First-principles data

At the transition-state theory on r2SCAN+rVV10 (no better than guessing on published processes) level, the initial uptake of Hf(NO3)4 after the inhibitor acetic acid (100 Pa; a full layer wherever it stays) on bare W(110) versus amorphous Si3N4 with surface densities of 4.3 nm⁻² NH2 and 4.3 nm⁻² NH (precursor supplied at 10 Pa) (remark: this method missed its lab check on sticking probabilities; first steps on ideal surfaces, not a film's selectivity; one patch of a glass that a learned potential made; the slab has a lower form; this approach missed its lab check on selectivity; uptake on Si3N4 is rough; uptake on W(110) is rough) shows a decadic logarithm of the uptake rate ratio r(W(110))/r(Si3N4) at 150 °C of 12.5, a decadic logarithm of the uptake rate ratio r(W(110))/r(Si3N4) at 250 °C of 11.5 and a decadic logarithm of the uptake rate ratio r(W(110))/r(Si3N4) at 350 °C of 10.8.